Within r2SCAN+SOC, tetragonal MnNi6Ga (#123) (-2.4% uniaxial strain along [001]) is found to have a N(E) within ~0.2 eV of E_F of 0.564 states/eV per atom, a highest spin moment of any atom of 3.519 Bohr magnetons and a maximum magnitude of the site-projected orbital moment of 0.031 Bohr magnetons.
Within SevenNet-0 (machine-learned potential), orthorhombic MnFeCo20Ni2 (#38) is found to have a volume per atom of 11 A^3/atom.
Within WC, trigonal Sr3In3Ge2TaO14 (#150) (remark: doubtful: it includes the strain energy of another functional's geometry) is found to have an E_f of -2.3 eV per atom.
ZnAc2O4 (I4/mmm) (+0.5% biaxial strain in the (001) plane) was studied in HSE06, where its unit cell dimension a equals 3.980 Å, its unit-cell parameter c equals 13.17 Å, its ρ equals 9.286 g/cm3, its mean nearest-neighbour distance equals 2.221 Å, its shortest O–neighbor distance in the first coordination shell equals 1.990 Å and its distance from O to its farthest first-shell neighbor equals 2.442 Å.
monoclinic PdCu6Al7 (#10) was studied in PBEsol, where its bulk modulus equals 136 GPa.
Within r2SCAN+D3(BJ)-ATM, monoclinic benzene (C6H6) (P21/c) (-1.5% biaxial strain in the (001) plane) is found to have a strain energy per atom of 0.161 meV/atom and a ⟨σ_∥⟩ (tension positive) of -0.186 GPa.
BaLi2GeSSe3 (P1) was studied in LAK, where its hole effective mass (harmonic mean over directions) equals 0.869 m0.
monoclinic Sn4Si7C (#6) (-2% biaxial strain in the (010) plane) was studied in r2SCAN, where its unit cell dimension a equals 6.831 Å, its unit-cell parameter b equals 4.037 Å, its unit-cell parameter c equals 9.507 Å, its ρ equals 4.330 g/cm3, its mean nearest-neighbour distance equals 2.298 Å and its shortest C–neighbor distance in the first coordination shell equals 1.891 Å.